Task: estimate the r2SCAN+rVV10 result for the band of the N-C stretch of CH3 bonded to N (mixed with the C-C stretch of CH3 bonded to C; the lower in wavenumber of 2 such; one mode per cell) at the reacting site after the step N-H* + Hf(NEtMe)4 → N-Hf(NEtMe)3* + HNEtMe on α-cristobalite SiO₂(101) surface with 4.9 NH₂/nm² (1.6 nm² cell) (remark: one of several forms of this termination; the product may have lower forms).
Answer: weight of the assigned motion in the band 39 %